When Ta3Ir5 in Amm2 (under an applied pressure of 6 GPa) is calculated with DFT (r2SCAN), the mean density of states in a window of roughly ±0.2 eV centred on EF is 0.500 states/eV per atom.